Computed values

When the reaction Ge-Se + HCl → Ge-Cl + H-Se of one molecule with one Ge-Se bond in amorphous GeSe2 network (site selected as typical, Ge–Se distance 2.35 Å, first shell of 4 Se for the attacked Ge and 2 Ge for the leaving Se, Ge–Se–Ge = 107°) is calculated with PBE0-D3(BJ) on r²SCAN+rVV10 geometries (remark: barely checked against measurements; a learned potential made the glass; probably about 0.2 eV too low, to judge by coupled cluster on molecules; the highest of 2 saddles), the transition-state energy (relative to the free gas and the empty glass) is 1.33 eV and the activation barrier (from the molecule's lowest state beside the bond) is 1.07 eV.